- B12Ge2C (Cm): DFT-PBEsol mean C–neighbor distance (4 nearest neighbors) 1.848 Å, mean Ge–neighbor distance (4 nearest neighbors) 2.123 Å
- SiCO4 (C2221): DFT-PBEsol mean C–neighbor distance (4 nearest neighbors) 1.383 Å
- SiC (Pm): DFT-PBE mean C–neighbor distance (4 nearest neighbors) 1.834 Å
- Si5GeC2Sn2 (Imm2): DFT-PBEsol mean C–neighbor distance (4 nearest neighbors) 2.094 Å